Ag3AuO6 (P1)
functional: PBEsol+D3(BJ)
calculated smallest valence-to-conduction band gap at the same k-point: 0.541 eV